formula  case  functional  density of states within about 0.2 eV of the Fermi level [states/eV per atom]
WReS₃Se  2D slab  rev-vdW-DF2  0.521